Formula, Space group, Case, Functional, Result
Pt2PbSn(10-10) slab, P-6m2, -, "PET-MAD, on a structure that it relaxed and DFT didn't", "E_ads(C) (MLIP relaxation and energy) 3.90 eV; energy of adsorption of CH3 from a machine-learning force field (MLFF) at the MLFF-relaxed geometry 0.47 eV; carbon adsorption energy minus CH3 adsorption energy, relaxed and evaluated with a machine-learning interatomic potential 3.43 eV"
Pt6Bi2P(0 0 1) slab, I4/mmm, -, "PET-MAD, on a structure that it relaxed and DFT didn't", "E_ads(C) (MLIP relaxation and energy) 3.25 eV; energy of adsorption of CH3 from a machine-learning force field (MLFF) at the MLFF-relaxed geometry 0.58 eV; carbon adsorption energy minus CH3 adsorption energy, relaxed and evaluated with a machine-learning interatomic potential 2.68 eV"
Pt2Ga2Ge, P63/mmc, (0001) surface, "learned potential, on a structure that it relaxed and DFT didn't", "E_ads(C) (MLIP relaxation and energy) 4.26 eV; energy of adsorption of CH3 from a machine-learning force field (MLFF) at the MLFF-relaxed geometry 0.52 eV; carbon adsorption energy minus CH3 adsorption energy, relaxed and evaluated with a machine-learning interatomic potential 3.74 eV"
Mg3Pd2Pt(0 1 0) slab, Cmmm, -, "learned potential, on a structure that it relaxed and DFT didn't", "E_ads(C) (MLIP relaxation and energy) 3.34 eV; energy of adsorption of CH3 from a machine-learning force field (MLFF) at the MLFF-relaxed geometry 0.74 eV; carbon adsorption energy minus CH3 adsorption energy, relaxed and evaluated with a machine-learning interatomic potential 2.61 eV"
LaOs2B2(1 1 1) slab, Fddd, -, "PET-MAD, on a structure that it relaxed and DFT didn't", E_ads(C) (MLIP relaxation and energy) 1.64 eV